First-principles data

Crystal; Space group; Case; Method; Result
Sr5CaSe6; P-62m; -; HSE06; "calculated density 4.359 g/cm^3; average nearest-neighbor distance ⟨dNN⟩ 3.087 angstrom; lattice constant a 7.418 angstrom; c 7.610 angstrom; average distance from Ca to its 6 nearest neighbors 3.063 angstrom; average distance from Sr to its 6 nearest neighbors 3.132 angstrom"
CsRbMnI6; F-43m; -; PET-OMat-S (machine-learned potential); "shear modulus (VRH average) 5.73 GPa; polycrystalline Young's modulus (Hill) 14.64 GPa; Γ-point frequency of the computational cell's topmost phonon branch 203.4 cm-1; ΔE_mix vs. Fm-3m Rb2MnI6 and Fm-3m Cs2MnI6 0.860 meV per atom; νH 0.277"
Zr4NbC4; I4/m; (001) surface, 7.0 Å film; HSE06; DOS within ~0.2 eV of EF 0.324 states/eV per atom
(010)-oriented GaMg2Ge surface; P2_1/m; 7.9 Å film; r2SCAN; WF 4.18 eV